DFT results

Within r2SCAN ΔSCF on r2SCAN+rVV10 geometries, an O atom (in a molecule with no bond to the surface; bonded to C and Hf; O-C 1.39 Å, O-Hf 1.90 Å) of intact adsorbed Hf(OMe)4 on H/Ru(0001) (1 ML, fcc hollow) (coverage 0.99 per nm²) (remark: not checked against measurements) is found to have an initial-state part of the O 1s shift (relative to O bonded to C and Hf in gaseous Hf(OMe)4, after adding the adsorbate-free surface's work function) of 1.08 eV. A complex of substitutional boron on the gallium site and antisite gallium on the arsenic sublattice (BGa–GaAs) in gallium(III) arsenide (GaAs) (charge -1, spin 1/2, about Cs symmetry, nucleus: As with 4 Ga at 2.45 to 2.51 Å, 3.95 Å from the atom with the most spin, mean of 2 alike) was studied in r2SCAN on HSE06 geometries (remark: the isotropic part lacks core polarization; in a test radical the isotropic part was over 25% off the all-electron value), where its ⁷⁵As isotropic hfcc equals 107 MHz and its ⁷⁵As anisotropic hyperfine constant b (A∥ = a + 2b) equals 27.4 MHz. Rh_Ni in δ-Ni2Si(100) (Ni-terminated, 4.4 Å below the surface) (axes b < a < c) was studied in r2SCAN+rVV10 on rescaled rev-vdW-DF2 geometries (remark: the same calculation in rev-vdW-DF2 missed its lab check on pure metals; the clean slab may be magnetic), where its energy to replace one nickel atom with rhodium, using solid rhodium and ferromagnetic solid nickel as reservoirs equals -0.30 eV. The recoil ejection of AlF2 from the surface of fluorinated α-phase Al2O3(0001), 5.1 terminal and 5.1 bridging fluorine atoms per square nanometre (kick along the outward normal to the group AlF2 as a whole with ligands that it shared with its neighbours, which has 2 Al-O and 2 F-Al bonds to the surface and whose Al lies 1.61 Å below the highest atom, 1.37 nm² cell at 0 K, one trajectory after a recoil of 14.82 eV) was studied in r2SCAN molecular dynamics, where its potential energy change at 91.7 fs equals 10.73 eV.